Computed values

With r2SCAN, we obtain for Ga2Al2P3Sb [R3m] (+6.75% shear strain between [0001] and [1-100]) a lowest optical phonon at the zone centre (negative if imaginary) of 49.53 cm⁻¹.